crystal  space group  system  theory  valence band maximum below the vacuum level [eV]
AlSiS  R-3m  (0001) surface  r²SCAN+D4  4.78